DFT results

r2SCAN run on Li₂SrSiO₄ (P3₁21, no. 152) finished: volume = 11 Å³ per atom
r2SCAN run on Y₆Ni₂Rh (Immm, no. 71) finished: heat of formation = -0.4 eV/atom
r2SCAN run on CaMgNi₄ (F-43m, no. 216) finished: shear modulus = 56 GPa, E-modulus = 144 GPa
r2SCAN+rVV10 run on YAsS₄ (P-1, no. 2) finished: volume = 25 Å³ per atom
r2SCAN run on CuAlTeS (Cc, no. 9) finished: volume = 22 Å³ per atom
G0W0 with the Bethe-Salpeter equation (from r2SCAN) run on orthorhombic YF3 (Pnma) finished: theoretical optical energy gap from BSE on top of G0W0 = 10.50 eV, G0W0-BSE energy of the first direct exciton = 10.50 eV, theoretical exciton binding energy included in the optical gap = 1.76 eV
r2SCAN+U run on SrFeTi(PO₄)₃ (R3c, no. 161) finished: theoretical VBM–CBM gap = 2.9 eV
r2SCAN run on Nb₂InC MAX phase (P6₃/mmc, no. 194) finished: volumetric mass density = 8.21 g/cm3, signed distance to the hull of all other phases (positive above) = -48 meV/atom, crystal binding energy relative to isolated atoms = 6.24 eV/atom, electronic density of states at the Fermi level N(EF) = 0.42 per eV per atom; vs experiment: density 8.29 g/cm³ (X-ray diffraction)